DFT results

Q: What does DFT-r2SCAN give for ordered Ta0.5Nb0.5W3 in P4/mmm (+1% isotropic strain within the (001) plane) (remark: doubtful: the k-mesh, or the interpolation on it, may be too coarse)?
A: The electronic DOS in a window of about ±0.2 eV centered on the Fermi energy is 0.356 states/eV per atom.

Task: estimate the DFT-r2SCAN result for Ag2CuInS4 in I-42m (-0.8% biaxial strain in the (001) plane) (remark: doubtful: the average over energy may be far from the value at the Fermi level itself, and can even change the other way).
Answer: electronic DOS in a window of about ±0.2 eV centered on the Fermi energy 0.685 states/eV per atom

Task: estimate the DFT-PBEsol result for Fe4Co2SiGe in P-4m2 (applied [001]–[100] shear of +2.25%).
Answer: electronic DOS in a window of about ±0.2 eV centered on the Fermi energy 0.438 states/eV per atom, degree of spin polarisation around E_F 38.25 %, maximum site-projected spin moment 2.640 μ_B, energy relative to the unstrained structure 2.512 meV/atom and shear stress 3.318 GPa

Q: What does vdW-DF-cx give for YMoN2 in R-3m?
A: The electronic DOS in a window of about ±0.2 eV centered on the Fermi energy is 0.426 states/eV per atom and the mean Fermi velocity ⟨v_F⟩ is 3.934 10⁵ m/s.